Simulation summary

A C atom (in a molecule with no bond to the surface; bonded to 3 H and C) of intact adsorbed HexSH on hydroxyl-covered (0001) face of alpha-Al2O3 bearing 15.3 bridged OH groups per square nanometre (surface coverage 0.73 nm⁻²) was studied in PBEsol ΔSCF on r2SCAN+rVV10 geometries (remark: its lab check passed, but had no case like this), where its C 1s core ionization energy (relative to the vacuum level of the surface with no adsorbate, calibrated using one experimental peak) equals 289.46 eV.

Within r2SCAN ΔSCF on r2SCAN+rVV10 geometries, a C atom (in C2H5O; bonded to 3 H and C) of reacted Si(OEt)4 (split into C6H15O3Si (on Hf and O) and C2H5O (on Hf)) on fluorinated monoclinic HfO2(001), with 7.6 bridging F per nm² (coverage 0.95 per nm²) (remark: its lab check passed, but had no case like this; one of several forms of this termination; the surface is metastable, as it has a lower form; other products may be lower) is found to have a C 1s core ionization energy (relative to the vacuum level of the surface with no adsorbate, calibrated using one experimental peak) of 290.18 eV.